Simulation summary

## Ba2NiPdZn6 (Fm-3m, no. 225)
r2SCAN results
ε_2^inter(3 eV): 10
ε_2^inter(5 eV): 5.9

## Ca3Tb2PuN6 (C2/m)
r2SCAN results
remark: 4f levels left out
calculated smallest direct band-gap energy E_g,dir: 0.57 eV